Calculated properties

| formula | system | theory | remark | non-specularity 1 − p of electron scattering (0 if specular) | resistivity increase due to surface scattering times film thickness, per surface, for thick films [μΩ cm nm] | σ$_d$ (diffuse scattering, per defect) [Å²] | increase in ρt over the clean surface, normalized to 1 defect per nm² [μΩ cm nm] |
|---|---|---|---|---|---|---|---|
| body-centered cubic W(100) with one adsorbed C atom in each surface cell | 161 Å² surface cell | PBEsol with spin–orbit coupling + Boltzmann transport | the same calculation in r2SCAN missed its lab check; the bare face reconstructs in this cell | 0.634 | 12.81 | 33.8 | 6.83 |